Calculated properties

## a-HfO2 with a surface OH coverage of 6.7 per nm², reaction HfCl4 → HfCl3* + Cl* at a full inhibitor layer of dichlorodimethylsilane (bound by SiMe2Cl2 + H* → SiC2H6Cl* + HCl; 3.3 per nm²), 1.19 nm² surface unit cell, gas-phase pressure of 10 Pa
transition-state theory on HSE06-D3(BJ)//r2SCAN+rVV10 results
remark: not checked against measurements; an unconfirmed saddle; one patch of a glass that a learned potential made; with estimated vibrations
log10(k/s⁻¹) from the adsorbed state at 250 °C: -5.1

## a-SiO2 with a surface OH coverage of 4.1 per nm², reaction O-[C3H9Si]* + LaCp3 → O-La(C5H5)2* + [C3H9Si]C5H5 (LaCp3 = tris(cyclopentadienyl)lanthanum) at a full inhibitor layer of (dimethylamino)trimethylsilane (bound by SiMe3(NMe2) + H* → SiC3H9* + C2H7N; 2.8 per nm²), 1.45 nm² supercell
optB88-vdW//r2SCAN+rVV10 results
remark: not checked against measurements; a higher saddle may lie on the way; from a constrained structure, not a true saddle; one patch of a glass that a learned potential made; the slab has a lower form; the true top may be higher
saddle-point energy relative to the isolated reactants: 1.40 eV

## bare TiN(100), bis(ethylcyclopentadienyl)ruthenium adsorbed on a full inhibitor layer of iodoethane (bound by EtI → C2H5* + I*; 1.7 per nm²), less one molecule per cell,, 1.78 nm² cell
r2SCAN+rVV10 results
nearest-neighbour distance from the molecule's H to surface Ti: 2.33 Å
Ru height of the precursor above the pristine layer's top heavy atom: 1.8 Å
net Bader charge of the adsorbed molecule: -0.01 e

## bare W(110), reaction [C4H9S]* + Mo(PhEt)2 → [C4H9S]Mo(PhEt)* + PhEt (Mo(PhEt)2 = bis(ethylbenzene)molybdenum) at a full inhibitor layer of butanethiol (bound by BuSH → C4H9S* + ½ H2; 6.1 per nm²), 1.48 nm² cell
optB88-vdW//r2SCAN+rVV10 results
remark: not checked against measurements; from a constrained structure, not a true saddle; its electronic state is in doubt
energy barrier with respect to the adsorbed state: 9.97 eV